Simulation summary

4H-SiC [P6$_3$mc], boron–vacancy complex (B$_{C}$–V$_{C}$), on the quasi-cubic site of C and the quasi-cubic site of C, net spin 1 μB at charge 0 and 0 μB at charge -1; HSE06 + one-dimensional multiphonon theory (remark: from an extrapolated curve; other routes probably dominate; such values missed their lab check badly, and real capture can be far faster); direct multiphonon hole capture cross-section at 300 K, charge state -1 2e-19 cm²; direct multiphonon hole capture cross-section at 150 K, charge state -1 1.3e-19 cm²; direct multiphonon hole capture cross-section at 450 K, charge state -1 5.2e-19 cm²; direct multiphonon rate coefficient for hole capture at T = 300 K into the defect with initial charge q = -1 1.8e-12 cm³/s; thermal activation energy of σ$_p$ near 300 K, hole capture by the defect in charge state -1 0.04 eV
HfO2 [Pca21], N on O's site, on the O site with 3 Hf neighbours at a mean 2.10 Å, net spin 1 μB at charge +2 and 0 μB at charge +1, in a metastable form at charge +1; HSE06 + one-dimensional multiphonon theory (remark: such values missed their lab check badly, and real capture can be far faster); direct multiphonon hole capture cross-section at 300 K, charge state +1 5.9e-19 cm²; direct multiphonon hole capture cross-section at 150 K, charge state +1 5.4e-20 cm²; direct multiphonon hole capture cross-section at 450 K, charge state +1 2.5e-18 cm²; direct multiphonon rate coefficient for hole capture at T = 300 K into the defect with initial charge q = +1 3.7e-12 cm³/s; thermal activation energy of σ$_p$ near 300 K, hole capture by the defect in charge state +1 0.09 eV